formula & system & theory & remark & initial-state Zn 1s binding energy relative to the average for zinc in the defect-free film [eV] & defect-induced initial-state shift in the Zn 1s binding energy of the same atom [eV] \\
\hline
amorphous InGaZnO4 (cooled at 3 K/ps) & Zn atom (bonded to 4 O; 2.53 Å from the defect) at interstitial H (charge -1; as a hydroxyl; nearest metals Ga at 2.4 Å, Ga at 2.5 Å, Zn at 2.5 Å, Ga at 2.8 Å and In at 2.8 Å) & r2SCAN & not checked against measurements; a learned potential made the glass; the structure isn't a minimum in HSE06; metals trap two of the electrons, and in HSE06 such forms are almost never as stable as charge +1; includes a lasting rearrangement of the glass; without the cell's charged background, about 0.2 eV higher per unit of positive charge; with the core hole its sign may differ & 0.42 & 0.33 \\
amorphous In-Ga-Zn oxide (In:Ga:Zn = 5:1:3) & Zn atom (bonded to 4 O; 3.60 Å from the defect) at interstitial H (charge +1; as a hydroxyl; nearest metals In at 2.5 Å, In at 2.5 Å, In at 3.0 Å, In at 3.0 Å and In at 3.0 Å) & r2SCAN & not checked against measurements; a learned potential made the glass; without the cell's charged background, about 0.2 eV higher per unit of positive charge; with the core hole its sign may differ & -0.19 & -0.01 \\
a-InGaZnO (In:Ga:Zn = 5:1:6) & Zn atom (neighbours O at 1.89, 1.95 and 2.05 Å; H at 1.67 Å; nearest metal In at 2.91 Å; 1.67 Å from the defect) at interstitial H (charge -1; as H on metal; nearest metals Zn at 1.7 Å, Zn at 1.8 Å, In at 2.6 Å, In at 2.9 Å and Ga at 3.0 Å) & r2SCAN & not checked against measurements; a learned potential made the glass; usually not the lowest form at this charge; without the cell's charged background, about 0.2 eV higher per unit of positive charge; with the core hole its sign may differ & 0.43 & 0.18 \\
amorphous In-Ga-Zn oxide (In:Ga:Zn = 3:1:2) & Zn atom (bonded to 4 O and 1 H; to 4 O without the defect; 1.84 Å from the defect) at an O vacancy holding two H (charge 0; as two H on metals; the missing O was bonded to 2 In, 1 Ga and 1 Zn; nearest metals In at 2.1 Å, In at 2.1 Å, Ga at 2.3 Å, Zn at 2.8 Å and Ga at 3.3 Å) & r2SCAN & not checked against measurements; a learned potential made the glass; includes a lasting rearrangement of the glass; with the core hole its sign may differ & 0.07 & 0.01 \\
a-InGaZnO (In:Ga:Zn = 1:3:6) & Zn atom (bonded to 4 O; 3.72 Å from the defect) at an O vacancy holding one H (charge -1; as H on metal; the missing O was bonded to 2 Ga and 2 Zn; nearest metals Ga at 1.8 Å, Ga at 2.2 Å, Zn at 2.4 Å, Zn at 2.6 Å and Zn at 2.9 Å) & r2SCAN & not checked against measurements; a learned potential made the glass; metals trap two of the electrons, and in HSE06 such forms are almost never as stable as charge +1; without the cell's charged background, about 0.2 eV higher per unit of positive charge; with the core hole its sign may differ & -0.36 & -0.46 \\
a-InGaZnO (In:Ga:Zn = 3:2:1) & Zn atom (bonded to 4 O; 2.47 Å from the defect) at an O vacancy holding one H (charge +1; as H on metal; the missing O was bonded to 2 In, 1 Ga and 1 Zn; nearest metals Ga at 1.9 Å, Zn at 2.5 Å, In at 2.7 Å, In at 3.1 Å and In at 3.6 Å) & r2SCAN & not checked against measurements; a learned potential made the glass; without the cell's charged background, about 0.2 eV higher per unit of positive charge; with the core hole its sign may differ & 0.81 & 0.56 \\
a-InGaZnO (In:Ga:Zn = 2:2:1) & Zn atom (bonded to 4 O; 2.82 Å from the defect) at interstitial H (charge -1; as H on metal; nearest metals Ga at 1.6 Å, In at 2.7 Å, Zn at 2.8 Å, In at 3.1 Å and Ga at 3.5 Å) & r2SCAN & not checked against measurements; a learned potential made the glass; usually not the lowest form at this charge; includes a lasting rearrangement of the glass; without the cell's charged background, about 0.2 eV higher per unit of positive charge; with the core hole its sign may differ & -0.05 & 0.09 \\
amorphous Ga-Zn oxide (Ga:Zn = 1:5) & Zn atom (bonded to 4 O; 2.37 Å from the defect) at an O vacancy (charge 0; the missing O was bonded to 4 Zn; nearest metals Zn at 1.5 Å, Zn at 1.6 Å, Zn at 2.3 Å, Zn at 2.4 Å and Zn at 3.6 Å) & r2SCAN & not checked against measurements; a learned potential made the glass; with the core hole its sign may differ & 0.15 & -0.08 \\
a-InGaZnO (In:Ga:Zn = 1:1:2) & Zn atom (bonded to 5 O; 3.51 Å from the defect) at an O vacancy (charge +2; the missing O was bonded to 2 In and 2 Zn; nearest metals Zn at 2.0 Å, In at 2.4 Å, In at 2.4 Å, Zn at 3.0 Å and Ga at 3.4 Å) & r2SCAN & not checked against measurements; a learned potential made the glass; includes a lasting rearrangement of the glass; without the cell's charged background, about 0.2 eV higher per unit of positive charge; with the core hole its sign may differ & 0.01 & 0.27 \\
a-InGaZnO (In:Ga:Zn = 1:1:4) & Zn atom (bonded to 4 O; 3.20 Å from the defect) at interstitial H (charge -1; as a hydroxyl; nearest metals In at 2.5 Å, Zn at 2.7 Å, Zn at 2.7 Å, Zn at 2.7 Å and Zn at 2.7 Å) & r2SCAN & not checked against measurements; a learned potential made the glass; metals trap two of the electrons, and in HSE06 such forms are almost never as stable as charge +1; includes a lasting rearrangement of the glass; without the cell's charged background, about 0.2 eV higher per unit of positive charge; with the core hole its sign may differ & -0.43 & -0.15 \\
amorphous In-Ga-Zn oxide (In:Ga:Zn = 2:1:3) & Zn atom (bonded to 5 O; 3.90 Å from the defect) at interstitial H (charge -1; as H on metal; nearest metals Zn at 1.6 Å, Zn at 1.7 Å, In at 2.9 Å, In at 3.1 Å and Zn at 3.3 Å) & r2SCAN & not checked against measurements; a learned potential made the glass; usually not the lowest form at this charge; without the cell's charged background, about 0.2 eV higher per unit of positive charge; with the core hole its sign may differ & -0.85 & -0.02 \\
a-In-Zn-O (cation ratio In:Zn = 1:5) & Zn atom (bonded to 3 O; 1.66 Å from the defect) at an O vacancy (charge 0; the missing O was bonded to 1 In and 4 Zn; nearest metals Zn at 1.7 Å, Zn at 1.7 Å, In at 2.3 Å, Zn at 2.3 Å and Zn at 2.4 Å) & r2SCAN & not checked against measurements; a learned potential made the glass; it may ionize in a larger cell; with the core hole its sign may differ & 0.86 & -0.17 \\
a-InGaZnO (In:Ga:Zn = 2:1:2) & Zn atom (bonded to 4 O; 3.31 Å from the defect) at an O vacancy holding two H (charge 0; as two H on metals; the missing O was bonded to 3 In and 1 Ga; nearest metals Ga at 1.9 Å, In at 2.3 Å, In at 2.6 Å, In at 2.6 Å and Ga at 3.3 Å) & r2SCAN & not checked against measurements; a learned potential made the glass; with the core hole its sign may differ & -0.13 & -0.38 \\
amorphous In-Ga-Zn oxide (In:Ga:Zn = 1:3:2) & Zn atom (bonded to 4 O; 3.56 Å from the defect) at an O vacancy holding two H (charge 0; as two H on metals; the missing O was bonded to 2 Ga and 1 Zn; nearest metals Ga at 1.9 Å, Ga at 2.0 Å, Zn at 2.2 Å, Ga at 3.1 Å and Ga at 3.2 Å) & r2SCAN & not checked against measurements; a learned potential made the glass; with the core hole its sign may differ & 0.17 & -0.18 \\
amorphous In-Ga-Zn oxide (In:Ga:Zn = 4:2:3) & Zn atom (bonded to 5 O; 2.72 Å from the defect) at interstitial H (charge +1; as a hydroxyl; nearest metals Zn at 2.3 Å, Zn at 2.6 Å, Zn at 2.7 Å, In at 2.8 Å and In at 2.8 Å) & r2SCAN & not checked against measurements; a learned potential made the glass; without the cell's charged background, about 0.2 eV higher per unit of positive charge; with the core hole its sign may differ & -0.15 & 0.10 \\
a-Ga-Zn-O (cation ratio Ga:Zn = 1:1) & Zn atom (bonded to 4 O; 1.83 Å from the defect) at an O vacancy (charge 0; the missing O was bonded to 1 Ga and 3 Zn; nearest metals Ga at 1.6 Å, Zn at 1.8 Å, Zn at 2.5 Å, Zn at 2.7 Å and Ga at 3.6 Å) & r2SCAN & not checked against measurements; a learned potential made the glass; with the core hole its sign may differ & 0.00 & 0.17 \\
a-In-Zn-O (cation ratio In:Zn = 1:1) & Zn atom (bonded to 4 O; 3.05 Å from the defect) at interstitial H (charge -1; as a hydroxyl; nearest metals Zn at 2.3 Å, In at 2.5 Å, In at 2.6 Å, In at 2.8 Å and In at 2.8 Å) & r2SCAN & not checked against measurements; a learned potential made the glass; metals trap two of the electrons, and in HSE06 such forms are almost never as stable as charge +1; includes a lasting rearrangement of the glass; without the cell's charged background, about 0.2 eV higher per unit of positive charge; with the core hole its sign may differ & 0.27 & 0.01 \\
a-In-Zn-O (cation ratio In:Zn = 1:3) & Zn atom (bonded to 4 O; 3.32 Å from the defect) at interstitial H (charge -1; as a hydroxyl; nearest metals Zn at 2.2 Å, In at 2.4 Å, Zn at 2.5 Å, In at 2.6 Å and Zn at 2.6 Å) & r2SCAN & not checked against measurements; a learned potential made the glass; it may ionize in a larger cell; metals trap two of the electrons, and in HSE06 such forms are almost never as stable as charge +1; includes a lasting rearrangement of the glass; without the cell's charged background, about 0.2 eV higher per unit of positive charge; with the core hole its sign may differ & -0.12 & 0.09 \\
a-In-Zn-O (cation ratio In:Zn = 5:1) & Zn atom (bonded to 5 O; 3.50 Å from the defect) at an O vacancy holding one H (charge +1; as H on metal; the missing O was bonded to 3 In; nearest metals In at 2.1 Å, In at 2.3 Å, In at 2.5 Å, In at 3.1 Å and In at 3.2 Å) & r2SCAN & not checked against measurements; a learned potential made the glass; without the cell's charged background, about 0.2 eV higher per unit of positive charge; with the core hole its sign may differ & -0.10 & 0.01 \\
amorphous In-Ga-Zn oxide (In:Ga:Zn = 2:1:1) & Zn atom (bonded to 4 O; 3.48 Å from the defect) at an O vacancy (charge 0; the missing O was bonded to 1 In, 1 Ga and 1 Zn; nearest metals Ga at 1.5 Å, In at 1.7 Å, Zn at 2.0 Å, Ga at 3.1 Å and Zn at 3.5 Å) & r2SCAN & not checked against measurements; a learned potential made the glass; with the core hole its sign may differ & -0.17 & -0.03 \\